First-principles data

Task: estimate the r2SCAN+rVV10//rev-vdW-DF2 result for the reaction TiNI3* → TiNI2* + I* on N/Ti-terminated TiN(100) (remark: this method puts whole depositions too far uphill).
Answer: reaction energy (each species adsorbed separately) 0.06 eV

Task: estimate the PBE0-D3(BJ)//ωB97X-D3(BJ) result for the gas-phase reaction Ru(tmm)(CO)2 + Si(OH)(NH2)3 → RuH(OSi(NH2)3)(tmm)(CO)2 (second reactant: a molecular model of a silanol on nitride; surface modeled: silicon nitride; tmm: trimethylenemethane) (remark: not checked against measurements; the pair has a much lower bound form, so the molecule may stay on the site instead; the new group bends back onto the metal, which a surface may not allow; a species has a lower, rearranged form; a species is a high-lying triplet, not what would really form).
Answer: reaction enthalpy at 298 K 90.1 kJ/mol